Computed values

[LDA on PBEsol geometries] RhSi (space group Pnma), randomly placed Si atoms on Rh sites, 6.0 per 100 lattice sites, or 12% of the Rh sites (remark: a cell changed shape, which a film might not allow): Fermi-level DOS per atom = 0.25 states/(eV atom)
[RPBE on r2SCAN geometries] Ge1 Si1 (space group F-43m), Si knock-on, 144-atom simulation box at 0 K, individual trajectory at recoil energy 11.9 eV, 4 bonded Ge neighbours, impulse along [0.27 -0.77 1] at 48° to the direction towards one of them, Si atom 3.8 Å forward along the recoil axis and 1.0 Å off it (remark: not checked against measurements): maximum potential energy along the trajectory relative to the perfect crystal = 8.53 eV
[PBEsol ΔSCF on r2SCAN+rVV10 geometries] clean Ru(0001), F atom (bonded to 3 Ru of the surface; one of 2 alike) of reacted XeF2 (split into Xe (on Ru) and 2 × F (on Ru)), adsorbate coverage of 0.99 per nm² (remark: not checked against measurements; other products may be lower): ΔBE(F 1s) vs. F bonded to Xe in XeF2(g) (adsorbate-free surface work function Φ added) = -3.00 eV
[DD-PBE0 on HSE06 geometries] beta-Si3N4 (space group P63/m), P on Si's site next to interstitial H, charge -1, spin 1/2, about C1 symmetry, nucleus: Si with 4 N at 1.73 to 1.75 Å, 2.91 Å from the atom with the most spin (remark: this charge is never the stable one; the isotropic part lacks core polarization): ²⁹Si isotropic hf coupling (A_xx + A_yy + A_zz)/3 = -27.3 MHz, ²⁹Si anisotropic hyperfine parameter b (with A∥ = a + 2b) = -1.93 MHz
[r2SCAN+rVV10] 4H-SiC(000-1) with single-bilayer steps and hydrogen passivation everywhere but the reaction site, reaction SiCl3CH3(g) → SiCl2CH3* + Cl* (dissociative adsorption) at two neighbouring atoms of a step's edge (bare Si and bare Si), 2.62 nm² supercell (remark: this method missed its lab check on barriers; a barrierless path may exist; a higher saddle may lie on the way; a spin crossing wasn't calculated; a structure isn't fully relaxed): E_a from the adsorbed state = 0.48 eV, overall energy barrier (largest rise from any state to a later one) = 0.48 eV
[DFT-r2SCAN] low-density amorphous InGaZnO4 (5.24 g/cm³), metal atom (of those within 4 Å) whose 1s level changes most at an O vacancy (charge +2) (remark: such values missed their lab check; a learned potential made the glass; some sites include a lasting rearrangement of the glass): absolute ⁷¹Ga C_Q (mean of 7 sites where that metal is Ga) = 32.4 MHz, lowest absolute value of e²qQ/h (C_Q) for ⁷¹Ga among 7 such sites occupied by gallium = 6.5 MHz, absolute ⁷¹Ga C_Q (highest of 7 sites where that metal is Ga) = 61.9 MHz, SD (1σ) of absolute ⁷¹Ga C_Q values (7 Ga sites) = 21.3 MHz
[DFT (LDA)] wurtzite-structure AlN containing 12.5 at.% calcium and 12.5 at.% silicon relative to total cations, cell and ions relaxed to zero stress, single Al36Ca6Si6N48 SQS cell: static dielectric tensor component ε_11 = ε_22 at constant strain (3 ∥ c) = 9.17, static dielectric constant along c at fixed strain = 10.34
[ωB97M-V//ωB97X-D3(BJ)] gaseous GaMe3(NH3), name: amminetrimethylgallium: C 2p character of the orbital vacated on vertical ionization = 75 %, Ga 4p character of the orbital vacated on vertical ionization = 10 %, H 1s character of the orbital vacated on vertical ionization = 7 %, C 2s character of the orbital vacated on vertical ionization = 5 %, r.m.s. radius of the orbital that loses an electron on vertical ionisation = 1.9 Å
[DFT-r2SCAN] Al0.75Sc0.25N:Y (16.7 cat%), layered hexagonal structure with the layers fixed flat, epitaxially strained to the (0001) plane of the wurtzite phase at +3% biaxial strain, single Al28Sc12Y8N48 SQS (remark: not checked against measurements): energy above the wurtzite film = 109.8 meV per formula unit
[r2SCAN+rVV10] a 3-atom Au cluster on graphene, unreacted with the surface (remark: this method missed its lab check): energy of the heaped or upright form less the flat-lying form = -0.40 eV
[DFT-HSE06] rutile SnO2, Mn_Sn defect, lowest-energy structure taken separately for each charge (remark: the supercell may bias an open shell's anisotropy; not checked against measurements): Fermi level above E_V at which the stable charge state changes between +1 and 0, for a hydrostatic volume change of -1.5% = 0.256 eV, Fermi level above E_V at which the stable charge state changes between +1 and 0, for a hydrostatic volume change of +1.5% = 0.311 eV, (+1/0) charge transition level above the VBM at -2% biaxial strain in the (001) plane = 0.268 eV, (+1/0) charge transition level above the VBM at +2% biaxial strain in the (001) plane = 0.309 eV, ε(+1/0) − E_VBM under [100] uniaxial stress at -1% strain = 0.285 eV, ε(+1/0) − E_VBM under [100] uniaxial stress at +1% strain = 0.288 eV
[BEEF-vdW on rescaled rev-vdW-DF2 geometries] substitutional N on one Al site 2.8 Å below the Al-terminated RuAl(100) surface, N moves off-site on relaxation (remark: the same calculation in rev-vdW-DF2 missed its lab check on pure metals): formation energy of substitutional N at the Al site relative to NH3(g) − 3/2 H2(g) and Al(s) = 4.52 eV, ΔE_seg (this site minus the equivalent site at 5.8 Å depth) = -0.32 eV
[RPBE//r2SCAN+rVV10] α-phase Al2O3(0001) surface after hydroxylation, with an areal density of bridging OH of 15.3 nm⁻², reaction O-H* + O-Si(OEt)3* → (O)2Si(OEt)2* + EtOH (later ligand exchange; following O-H* + Si(OEt)4 → O-Si(OEt)3* + EtOH; the grafted Si is bonded to one O of the surface), 1.37 nm² supercell (remark: r2SCAN+rVV10 missed its lab check on barriers): activation energy E_a = 1.44 eV, reverse barrier from the adsorbed products = 1.20 eV
[B2GP-PLYP-D3(BJ)//ωB97X-D3(BJ)] gaseous AlFCl, name: chlorofluoroaluminium (remark: not checked against measurements): vertical ionization energy = 9.15 eV, VEA = 1.68 eV, adiabatic EA = 2.09 eV, VDE (anion) = 2.55 eV
[LC-ωPBE-D3(BJ)/SMD//B3LYP-D4] the aqueous oxidation of the Si-C bond of Si(OH)3-CH3 (a cluster model of a low-k organosilicate) by H2SO5, 3 further explicit waters, etchant at 1 mol/L, its parts already together, multistep oxidation (remark: this method missed its lab check): free energy of the pre-reaction complex with respect to the isolated reactants at 25 °C = 13.2 kJ/mol, free energy of activation from the separated reactants to the first transition state at 25 °C (Si–O bond formation with 2 hydrogen transfers) = 73.4 kJ/mol, Gibbs free energy change for forming the intermediate adduct from the separated reactants at 25 °C = 60.5 kJ/mol, Gibbs energy of the second transition state relative to the separated reactants (C-O forms, Si-C breaks, O-O breaks and 2 H transfers, 25 °C) = 179.4 kJ/mol, Gibbs free energy of the product complex relative to the separated reactants at 25 °C = -336.1 kJ/mol
[rev-vdW-DF2] AlHCp adsorbed on Al/Sc-terminated Al3Sc(111) (remark: this method missed its lab check): formation energy relative to Al(s), CH4(g) and H2(g) = 4.68 eV
[optB86b-vdW] 2L InSe in the parallel AbbA BccB structure, +2% in-plane biaxial strain, sites labeled bottom to top, uppercase for anions and lowercase for cations (remark: not checked against measurements): VBM relative to the vacuum level above = -5.734 eV, CBM energy referenced to the top-surface vacuum level = -5.008 eV
[ωB97M-V//ωB97X-D3(BJ)] gaseous Zn(GeH3)Cl, name: chloro(germyl)zinc: root-mean-square orbital radius r_rms of the excess electron (relaxed anion) = 2.4 Å
[ωB97M-V//PBE0-D3(BJ)] gas-phase reaction GeMe3(NHMe) → GeMe3 + NHMe (remark: not checked against measurements): enthalpy of bond dissociation at 298 K = 338.7 kJ/mol, Gibbs free energy of reaction at 298 K and 1 bar = 288 kJ/mol, Gibbs free energy of reaction at 500 K and 1 bar = 253 kJ/mol, Gibbs free energy of reaction at 700 K and 1 bar = 218 kJ/mol
[HISS] monoclinic HfO2 (space group P21/c), Sc on Hf's site, net spin 1 μB at charge 0 and 0 μB at charge -1 (remark: the same atoms are lower as another defect; such values missed their lab check): effective vibrational energy ħΩ of the charge 0 state along the 0/-1 configuration coordinate = 30 meV, relaxation energy in charge state -1, from the equilibrium geometry of charge state 0 = 1.47 eV, Huang–Rhys factor S for relaxation in charge state -1 from the geometry of charge state 0 = 40, effective vibrational energy ħΩ of the charge -1 state along the 0/-1 configuration coordinate = 32 meV, emission linewidth at 0 K for electron capture by the 0 charge state = 0.57 eV
[PBEsol ΔSCF on r2SCAN+rVV10 geometries] bare W(110), surface W atom (bonded to 10 W, and to Cl and Hf of the adsorbate; level with the adsorbate-free surface's top heavy atom) beside reacted HfCp2Cl2 (split into C10H9ClHf (on W), H (on W) and Cl (on W)), coverage 0.88 per nm² (remark: its lab check passed, but had no case like this; other products may be lower): W 4f7/2 BE (vs. E_F, one-point calibration to experiment) = 31.24 eV, ΔBE(W 4f7/2) vs. the substrate peak = -0.15 eV
[ωB97M-V//ωB97X-D3(BJ)] gaseous In(OEt), name: ethoxoindium: indium 5p content of the orbital containing the added electron in the relaxed negative ion = 97 %, root-mean-square orbital radius r_rms of the excess electron (relaxed anion) = 3.0 Å
[ωB97M-V//ωB97X-D3(BJ)] gaseous TaCl5(CO), name: carbonylpentachlorotantalum: Cl 3p character of the orbital vacated on vertical ionization = 100 %, r.m.s. radius of the orbital that loses an electron on vertical ionisation = 2.5 Å
[DFT-HSE06] w-AlN, Zr_Al–Va_Al pair, lowest-energy structure taken separately for each charge (remark: not checked against measurements): lowest eigenvalue of the elastic dipole tensor in charge state -2, with the Fermi level at the VBM (positive for lattice expansion) = -11.0 eV, intermediate principal value of the force dipole tensor (elastic dipole, positive for dilation of the crystal) in the -2 charge state, E_F at the valence band top = 28.1 eV, most positive principal value of the elastic dipole tensor for charge state -2, Fermi level pinned at the VBM (positive for an expansive defect) = 31.0 eV
[ωB97M-V//ωB97X-D3(BJ)] reaction CF3CH2OH(g) + e⁻ → OCH2CF3⁻(g) + H(g), parent molecule: 2,2,2-trifluoroethanol (remark: not checked against measurements): minimum energy thermochemically required for the reaction at 0 K = 2.01 eV
[DFT-r2SCAN] wurtzite GaN (space group P63mc), F on N's site next to F on N's site, in its lowest form at each charge (remark: not checked against measurements): relaxation volume ΔV_rel of the 0 charge state = 9.1 Å3, dE_f/dε for biaxial strain in the (001) plane, tension positive, q = 0 = -211 meV/%, strain sensitivity of the defect formation energy under [100] uniaxial tensile stress, signed minimum over orientations (q = 0) = -129 meV/%, strain derivative of the defect formation energy for uniaxial stress along [100] (tensile strain positive), charge state 0, maximum over defect orientations = -10 meV/%
[r2SCAN on r2SCAN+rVV10 geometries] a free-standing (100) film of 6 cation layers cut from polar orthorhombic (Pca21) ZrO2, polar axis c, with 1 × (O replaced by 2 F) on each face per 26 Å² cell (remark: not checked against measurements): surface energy (mean of both faces, relative to the crystal and free HF and H2O at 0 K) = -0.13 J m-2, energy with respect to the bulk monoclinic (P21/c) phase and isolated HF and H2O molecules at 0 K = 16.3 meV per cation, parent-crystal ΔE vs. bulk monoclinic (P21/c) = 50.0 meV per cation, reaction energy relative to the bare film per O replaced by 2 F, consuming HF and releasing H2O (negative if favorable) = -2.619 eV, abs. face-to-face vacuum-level offset = 0.00 eV
[DFT (LDA)] 4-layer-thick MoSe2 sheet with an AbA-BcB-CaC-AbA stacking arrangement, notation starts at the bottom, capitals mark anions, subject to a perpendicular field D/ε0, positive when directed upward, structure kept fixed (remark: not checked against measurements): out-of-plane electronic polarizability per unit area divided by ε_0 (slope of potential step vs. field) = 22.60 Å
[HSE06 on r2SCAN geometries] amorphous In-Ga-Zn oxide (In:Ga:Zn = 4:1:1), In atom (bonded to 5 O at 2.05 to 2.31 Å), defect-free, quenched sample 1 (remark: such values missed their lab check, which had only other elements; a learned potential made the glass): C_Q(¹¹⁵In) = 241 MHz
[r2SCAN + transition-state theory with r2SCAN vibrations] ZrSi2 (space group Cmcm), 0.2 at.% excess Si (remark: this method missed its lab check on diffusion in compounds; a lower path may exist): E_a of Si net-transport diffusivity (not tracer) at 300 °C, ∥ c = 2.02 eV, log₁₀ of the c-axis Si diffusivity for net mass transport (not the tracer diffusivity) in cm²/s at 100 °C = -28.4, log₁₀ of the c-axis Si diffusivity for net mass transport (not the tracer diffusivity) in cm²/s at 300 °C = -18.8, log₁₀ of the c-axis Si diffusivity for net mass transport (not the tracer diffusivity) in cm²/s at 400 °C = -16.2, c-axis diffusion prefactor D_0 for net mass transport of Si (non-tracer) = 0.08 cm²/s, activation volume for net-transport (non-tracer) diffusion of Si along the c axis = 1.05 atomic volumes
[RPBE on rescaled rev-vdW-DF2 geometries] single Br-for-Mo substitution in the uppermost atomic plane of Mo(110), Br moves off-site on relaxation (remark: the same calculation in rev-vdW-DF2 missed its lab check on pure metals): E_f(Br_Mo) vs. HBr(g) − 0.5 H2(g) and solid Mo = -0.83 eV, ΔE_seg (this site minus the equivalent site at 4.4 Å depth) = -4.92 eV
[HSE06 on r2SCAN geometries] amorphous mixed oxide of indium, gallium and zinc in the atomic proportions 1:3:2, Zn atom (bonded to 4 O; 3.65 Å from the defect) at interstitial H (charge +1; as a hydroxyl; nearest metals Zn at 2.2 Å, Zn at 2.4 Å, Ga at 2.4 Å, Zn at 2.5 Å and Zn at 2.5 Å) (remark: such values missed their lab check; a learned potential made the glass): C_Q(⁶⁷Zn) = 21.4 MHz